Computed values

Within PBEsol with a finer k-mesh on r2SCAN+rVV10 geometries, a short-circuited LaNiO3/KNbO3/LaNiO3 (001) capacitor with a tetragonal P4mm film and NiO2-terminated electrodes (KO-terminated film of 17 cation planes, cubic perovskite LaNiO3 electrodes coherently strained to the film, sharp interfaces, monodomain) (remark: the same calculation in r2SCAN+rVV10 missed its lab check; sensitive to spin; carriers spilled into the film in r2SCAN+rVV10, so barriers and fields reflect a pinned band edge, not the interface; includes any change in the interface's bonding) is found to have a change in the interfacial barrier EC − EF on ferroelectric switching (P away from minus toward the electrode) of 0.59 eV.
A vacancy on the O sublattice (V_O) in alpha-Al2O3 (charge +1, spin 1/2, about C2 symmetry, nucleus: O with 4 Al at 1.84 to 2.01 Å, 1.95 Å from the atom with the most spin, mean of 2 alike) was studied in PBEsol on HSE06 geometries, where its a_iso(¹⁷O) equals -25.3 MHz, its anisotropic ¹⁷O hyperfine coupling constant b (A∥ = a + 2b) equals -4.25 MHz, its nuclear quadrupole coupling constant of ¹⁷O equals 2.76 MHz and its net spin within the atom's Voronoi cell equals 0.030 electrons.
the gas-phase ion-pair formation e⁻ + ZnCl(OMe) → ZnCl⁻ + OCH3⁺ (rearranged) + e⁻ was studied in ωB97M-V//ωB97X-D3(BJ) (remark: not checked against measurements), where its thermochemical threshold at 0 K equals 8.44 eV.
Ga substituting for Si at the 90° Shockley partial in Si [Fd-3m] (Burgers vector 1/6⟨112⟩, line along ⟨110⟩, glide plane (111), core structure: glide set, with the single-period reconstruction, one defect per 15.4 Å of line) was studied in HSE06 on r2SCAN geometries (remark: not checked against measurements), where its lowest-formation-energy charge state in the dislocation core, EF at midgap equals -1 e, its lowest-formation-energy charge state in the bulk crystal, EF at midgap equals -1 e and its ε(0/-1) − E_VBM,bulk at the core equals 0.18 eV.
a (110) superlattice of rutile TiO2 and SnO2 (3 and 1 cation planes in turn, stress-free, space group P1, the ideal rutile cell's axes a ≤ b) was studied in PBEsol on r2SCAN+rVV10 geometries (remark: not checked against measurements; the rutile cell can't hold a distortion that may lower it), where its average BEC of Ti along a equals 5.47 e, its average Born dynamical charge of Ti along b equals 5.39 e, its site-averaged BEC of Ti along c equals 7.40 e, its average BEC of Sn along a equals 5.00 e, its average Born dynamical charge of Sn along b equals 5.06 e and its site-averaged BEC of Sn along c equals 4.35 e.
Within r2SCAN+rVV10, MeCHO adsorbed on dried amorphous SiO2, with strained, exposed Si and 1.4 free OH per nm² (coverage 0.69 per nm², reacted: its O on 1 Si, 1 of its C on 1 O, inserted into a surface bond, and in the surface 1 Si-O bond opened) (remark: this method missed its lab check; one small patch, and a learned potential made the glass; the surface is metastable, as it has a lower form; other products may be lower) is found to have an adsorption energy of the reacted state relative to the gas-phase molecule (negative if exothermic) of -2.43 eV.
Within LAK on r2SCAN geometries, an In atom (bonded to 5 O at 2.06 to 2.31 Å) in a-In-Zn-O (cation ratio In:Zn = 1:1) (quenched sample no. 4, free of defects) (remark: such values missed their lab check, which had only other elements; a learned potential made the glass) is found to have a ¹¹⁵In quadrupolar coupling constant C_Q of 198 MHz.
Within transition-state theory on ωB97M-V//r2SCAN+rVV10, the reaction N-[C3H7Cl2Si]* + HfCp(NMe2)3 → N-Hf(C5H5)(NMe2)2* + [C3H7Cl2Si]NMe2 (HfCp(NMe2)3 = (cyclopentadienyl)tris(dimethylamido)hafnium) at a full inhibitor layer of trichloro(propyl)silane (bound by Si(nPr)Cl3 + H* → SiC3H7Cl2* + HCl; 2.6 per nm²) on amorphous Si3N4 with surface densities of 4.3 NH2 and 4.3 NH per nm² (supercell area 1.16 nm², p_gas = 10 Pa) (remark: not checked against measurements; from a constrained structure, not a true saddle; its edge-sharing tetrahedra may be unusually reactive; one patch of a glass that a learned potential made; the slab has a lower form; with estimated vibrations) is found to have a log10 of the forward rate constant from the adsorbed state (s⁻¹) at 250 °C of -56.5.
the O-loss channel forming NbOBr⁻ in DEA to gaseous NbO2Br was studied in ωB97M-V//ωB97X-D3(BJ) (remark: not checked against measurements), where its thermochemical threshold at 0 K equals 4.89 eV.
Within HISS, Rh replacing Hf (Rh_Hf) in baddeleyite-type HfO2 (net spin moment: 1 μB for charge -2, 0 μB for charge -3, metastable defect configuration for charge -2) (remark: the host also self-traps holes; such values missed their lab check) is found to have a spectral width of the emission at T = 0 K (h⁺ capture, initial q = -3) of 0.50 eV.
Atomic site-swapping disorder in HfAl [Cmcm] (S_LRO = 0.75, versus 1 for the ordered crystal and 0 for random site occupancy, static ions, orientational average) was studied in PBEsol + Kubo-Greenwood (remark: not checked against measurements; a cell changed shape, which a film might not allow), where its electrical resistivity in the T → 0 limit equals 156 μΩ·cm.
wurtzite GaN doped with 8.33% B on the cation sites ((0001) film, -3% biaxial strain, one Ga44B4N48 SQS) was studied in HSE06 on r2SCAN+rVV10 geometries (remark: this method missed its lab check), where its calculated band gap Eg (counting any defect levels) equals 3.58 eV.